NaBa$_4$Ta$_3$O$_{12}$ (sodium barium tantalum oxide) (Im$\bar{3}$m, #229); r²SCAN+rVV10; m$_e$* 0.81 m_e
Pd$_2$GeO$_6$ (C2/m, #12), freestanding sheet, 2 layers; rVV10; m$_e$* 1.16 m_e
HgMg2CdTe4 (Cm); DFT (PBEsol); m$_e$* 0.06 m_e
BaSiO$_3$ (R$\bar{3}$m, #166); revTPSS; m$_e$* 0.40 m_e
ordered W$_{0.5}$Mo$_{0.5}$Se$_{0.5}$Te$_{1.5}$ (Pmn2$_1$, #31), freestanding sheet, 2 layers; rVV10; m$_e$* 0.53 m_e
FrAgSnCl6 (P312); HSE06 hybrid DFT; m$_e$* 0.87 m_e
Sr2MgBi2 (Cmc21); TM; m$_e$* 0.07 m_e
Nb$_3$TeCl$_7$ (P$\bar{3}$m1, #164), freestanding sheet, 1 layer; HISS; m$_e$* 2.24 m_e
ordered ZrPtSn$_{0.25}$Ge$_{0.25}$Si$_{0.5}$ (Pm, #6); DFT (PBEsol) (remark: doubtful); m$_e$* 1.06 m_e
Ba2CaMgCd2P2As2 (Cm); DFT (PBEsol); m$_e$* 0.33 m_e
Rb2AsOF5 (I4mm); DFT (PBEsol); m$_e$* 0.86 m_e
Cs$_2$ZnSnTe$_4$ (cesium zinc tin telluride) (I$\bar{4}$2m, #121); HSE06 hybrid DFT; m$_e$* 0.44 m_e
AlSr$_2$GeP (P2$_1$/m, #11); r2SCAN meta-GGA; m$_e$* 0.49 m_e
Bi$_2$PbCaAs$_2$O$_{12}$ (C2, #5); r2SCAN meta-GGA; m$_e$* 0.72 m_e
BaSr$_2$Lu$_4$O$_9$ (barium strontium lutetium oxide) (R32, #155); BEEF-vdW; m$_e$* 0.46 m_e
Zr$_2$HfS$_5$Te (P1, #1); rev-vdW-DF2 (remark: doubtful); m$_e$* 0.55 m_e